Calculated properties

Task: estimate the HSE06 result for the Fe₂Pd₈Ag(100) surface [No. 12] (13.2-Å-thick slab) (remark: doubtful: it includes the strain energy of another functional's geometry).
Answer: surface energy 1.7 J/m²

Task: estimate the vdW-DF-cx result for a neutral Y vacancy in YGaSe2 [R-3m] (28-atom cell).
Answer: calculated widest gap near the Fermi level 0.717 eV and calculated gap between filled and empty levels 0.000 eV

Q: What does LDA give for Se-site Br (Br_Se) (6-fold site) in Sb₁₀Se₃ [No. 166] (site fraction 1/12) (remark: doubtful: it includes the strain energy of another functional's geometry)?
A: The substitution energy is -0.1 eV.

Q: What does SevenNet-0 (machine-learned potential) give for VCr₃Rh₂₀ [No. 42]?
A: The volume is 14 Å³ per atom.

Task: estimate the PET-OMAD-S (machine-learned potential) result for Sn substituting for Al in NbRu2Al [Fm-3m] (1 in 8).
Answer: substitution energy 1.3 eV

Q: What does LDA give for ordered Al₀.₆₂₅In₀.₂₅Ga₀.₁₂₅Sb₀.₅As₀.₅ [No. 1] (remark: doubtful: it includes the strain energy of another functional's geometry)?
A: The formation energy is -0.1 eV per atom.

Task: estimate the PBEsol result for ordered Mg₀.₂₅Hg₀.₇₅Se₀.₂₅Te₀.₇₅ [No. 8].
Answer: calculated band gap 0.0 eV

Task: estimate the OFR2 result for Ge-site W (W_Ge) in Gd₂GeO₅ [No. 14] (site fraction 1/4) (remark: doubtful).
Answer: net spin moment of the cell 54 μB and largest spin moment on one atom 6.647 μB